Simulation summary

compound, symmetry, functional, result
La4Al2O9, P21/c, DFT (r2SCAN), bulk modulus 118 GPa
Ti2Fe2Ir2GaAl, P-4m2, DFT (r2SCAN), field gradient Vzz (Fe) -0.057 ×10²¹ V/m²; field gradient's asymmetry (Fe) 0.53; field gradient Vzz (Ga) 0.141 ×10²¹ V/m²; field gradient's asymmetry (Ga) 0.00; quadrupole coupling size (Ga) 0.585 MHz; highest NQR line (Ga) 0.292 MHz
trigonal RbNdSnBr6, "P312, No. 149", r²SCAN+rVV10, volume 39.1 Å³/atom
NiPd6Pt, P4/mmm, DFT (r2SCAN), site moments (Ni) 1.15 μB; site moments (Pt) 0.32 μB
Ba5O4, I4/m, r²SCAN+rVV10, colour CIELAB (L*) 43; colour CIELAB (a*) 16; colour CIELAB (b*) 1; colour CIELAB (C*) 16
tetragonal MgHf2Co3, "P4/mmm, No. 123", DFT (r2SCAN), shear modulus 70.9 GPa; Young's modulus 176 GPa; Poisson ratio 0.24; density 10 g/cm³; hydrostatic bulk modulus 112 GPa; universal anisotropy index 0.06
cubic AuSn, "Fm-3m, No. 225", DFT (r2SCAN), reflectance (450 nm) 86 %; reflectance (550 nm) 85 %; reflectance (633 nm) 78 %; reflectance (650 nm) 77 %
La3Rh4P4, Immm, DFT (r2SCAN), formation energy -1.34 eV/atom
monoclinic Gd5As2O10I, "C2/m, No. 12", r²SCAN shifted to the HSE06 gap, onset of direct absorption at 1 per μm 4.10 eV; theoretical onset above band gap 0.05 eV; onset of direct absorption at 10 per μm 4.30 eV; direct absorption at 589 nm 0.00 per μm; efficiency of an ideal solar cell 0.5 μm thick by direct absorption 0.0 %
trigonal CaMgPuO6, "P-31c, No. 163", r²SCAN+SOC, valence spin splitting 0.00 meV; valence spin splitting coefficient α 0.00 eV Å; conduction spin splitting 0.00 meV; conduction spin splitting coefficient α 0.00 eV Å
MoNi8Ir2, P-1, DFT (r2SCAN), plasma frequency 2.96 eV; rms Fermi velocity 1.97 ×10⁵ m/s; resistivity times mean free path 12.5 ×10⁻¹⁶ Ω m²; lowest plasma frequency 2.64 eV; highest plasma frequency 3.16 eV; resistivity times mean free path along best axis 10.6 ×10⁻¹⁶ Ω m²
monoclinic Pd6Au3Sb, "P2_1/m, No. 11", DFT (r2SCAN), theoretical band gap 0.00 eV
triclinic Bi2MnGaO6, "P1, No. 1", r²SCAN+U, electron mass (at 24° from [110]) 1.0 m_e; electron mass (at 22° from [1−10]) 1.2 m_e; electron mass (at 8° from the normal to the ab plane) 3.2 m_e
monoclinic Au6GaSb2, "C2/m, No. 12", DFT (r2SCAN), permittivity at 633 nm (ε1) -18; permittivity at 633 nm (ε2) 25
tetragonal La2Au4Al3Ge, "P-4m2, No. 115", DFT (r2SCAN), volume 20.9 Å³/atom
tetragonal PdPt5Ag2, "I4/mmm, No. 139", DFT (r2SCAN), formation energy 0.00 eV/atom
Rb2NbPdS4, Fddd, r²SCAN+rVV10 shifted to the HSE06 gap, refractive index at long wavelengths 2.82; electronic permittivity 7.94; refractive index at 589 nm 1.73; birefringence at long wavelengths 0.410; birefringence at 589 nm 0.931; onset of direct absorption at 1 per μm 1.25 eV
tetragonal Ba4As2O, "I4mm, No. 107", r²SCAN+rVV10, electron mass (in the ab plane) 0.22 m_e; electron mass (along c) 0.88 m_e
orthorhombic Mn5Fe5Si2C2, "Cmcm, No. 63", DFT (r2SCAN), plasma frequency 2.42 eV; rms Fermi velocity 2.31 ×10⁵ m/s; resistivity times mean free path 21.4 ×10⁻¹⁶ Ω m²; lowest plasma frequency 1.97 eV; highest plasma frequency 2.83 eV; resistivity times mean free path along best axis 15.7 ×10⁻¹⁶ Ω m²
Ru2SbAs3, Pm, hybrid DFT (HSE06), theoretical band gap 0.65 eV
orthorhombic Ba2Sb2O5, "Pnma, No. 62", r²SCAN shifted to the HSE06 gap, refractive index at long wavelengths 1.96; electronic permittivity 3.85; refractive index at 589 nm 2.03; birefringence at long wavelengths 0.081; birefringence at 589 nm 0.128; Abbe number 17
triclinic Eu2GeRuO8, "P1, No. 1", DFT (r2SCAN), hole mass (at 7° from [1−10]) 2.9 m_e; hole mass (at 13° from c) 7.2 m_e; hole mass (at 15° from [111]) 28 m_e
ZrPd14In, P4/mmm, DFT (r2SCAN), mean interband ε2 from 800 to 2500 nm 48
Sr2Au3In6, P-62m, DFT (r2SCAN), unscreened plasma energy of free electrons 3.81 eV; least unscreened plasma energy over polarisations 3.15 eV; lowest plasmon 10.92 eV; plasmonic quality −ε1/ε2 at 633 nm 0.32; sunlight absorbed by an opaque piece 35 %; daylight through a 10 nm film 23 %